Calculated properties

- Si2ON2 in Cmc21, boron incorporated on the oxygen sublattice (BO), atoms exchanged with reservoirs of the pure elements: r2SCAN with HSE06 band edges (remark: not checked against measurements) formation energy ΔE_f with the Fermi level at the center of the bandgap 8.89 eV, most stable charge state with the Fermi level at midgap 0.00 e